First-principles data

Calculations on K2VTe3O12 (space group R-3m) with DFT (r2SCAN) yield a max. atomic-sphere spin moment ms of 0.73 μ_B.

With r2SCAN+U, we obtain for Li4CrNbW2O12 (space group P1) a max. atomic-sphere spin moment ms of 2.39 μ_B.

Calculations on MnIn(BF4)2 (space group P-3m1) with r2SCAN+U yield a max. atomic-sphere spin moment ms of 4.21 μ_B.

With DFT (r2SCAN), we obtain for CaRhRuO6 (space group P-31c) a max. atomic-sphere spin moment ms of 1.18 μ_B.

Calculations on Cu3Ba2F12 (space group P-1) with DFT (r2SCAN) yield a max. atomic-sphere spin moment ms of 1.08 μ_B.

Calculations on VHf2Sr3O9 (space group C2/m) with r2SCAN+U yield a max. atomic-sphere spin moment ms of 0.77 μ_B.

Calculations on CoNa3Cl6 (space group P-1) with r2SCAN+U yield a max. atomic-sphere spin moment ms of 2.99 μ_B.

Calculations on CrTi4C5 (space group R-3m) with DFT (r2SCAN) yield a max. atomic-sphere spin moment ms of 1.75 μ_B.